{"compound": "bare α-Al2O3(0001)", "system": "surface Al atom (bonded to 3 O, and to N of the adsorbate; 0.4 Å above the adsorbate-free surface's top heavy atom) beside intact adsorbed SiMe3(NMe2), coverage 0.73 per nm²", "method": "HSE06 ΔSCF on r2SCAN+rVV10 geometries", "remark": "its lab check passed, but had no case like this; its calibration, in a metal, may not carry over", "Al 2p3/2 core-electron binding energy (CEBE) from the adsorbate-free substrate's vacuum level on a scale anchored to one measured line [eV]": 78.07}
{"compound": "clean RuAl(110)", "system": "surface Al atom (bonded to 6 Ru and 4 Al, and to Hf of the adsorbate; 0.1 Å above the adsorbate-free surface's top heavy atom) beside intact adsorbed HfCp(NMe2)3, surface coverage 1.00 nm⁻²", "method": "PBEsol ΔSCF on r2SCAN+rVV10 geometries", "remark": "its lab check passed, but had no case like this; partly dissociated, with a bond stretched by over 18%; its calibration, in a metal, may not carry over; at best metastable, as a reacted form is lower", "Al 2p3/2 core-level binding energy (CLBE, Fermi-level reference, aligned to one measured peak) [eV]": 72.13}